DFT results

crystal	symmetry	theory	calculated energy gap [eV]
Sc3Mo2Pb2B8	P-6m2	r²SCAN	0.00
W9Tc11Zn3Si37	P4	r²SCAN	0.00